Computed values

According to TPSS, Fe1 La2 Li1 O6 in R-3 (remark: not the ground state) has a largest spin moment on one atom of 2.307 μB.
According to DFT (PBEsol), the (101) facet of O2 Te1 U2 in I4/mmm (film 3.7 angstroms in thickness) (remark: doubtful) has a density of states within about 0.2 eV of the Fermi level of 2.055 states/eV per atom and a spin polarisation near the Fermi level of 97.13 %.
At the hybrid DFT (HSE06) level, the (110) surface of Au8Ge in I4/mmm (18.5 Å film) shows a work function of 4.8 eV.
According to BEEF-vdW, the (100) facet of Mg3 Mn1 O4 in I4/mmm (film 4.3 angstroms in thickness) (remark: not the ground state) has an ionization potential of 3.0 eV.
According to r2SCAN+rVV10, the (11-20) facet of Co1 H6 K2 Mg1 in P-3m1 (film 5.7 angstroms in thickness) has a density of states within about 0.2 eV of the Fermi level of 0.431 states/eV per atom.
At the MACE-MPA-0 (machine-learned potential) level, Li9Si2Ge in Immm shows a formation energy of -0.2 eV/atom.
At the DFT (r2SCAN) level, the (11-20) surface of Bi2Sb2Te3 in R-3m (6.6 Å film) shows a mean distance to the nearest neighbour of 2.920 Å, a distance between the film's outermost nuclei of 4.499 Å and a shortest distance between two atoms of 2.834 Å.
At the r2SCAN+rVV10+SOC level, Hf5S7Se3 in Cm (remark: doubtful: it includes the strain energy of another functional's geometry) shows a formation energy of -1.8 eV/atom.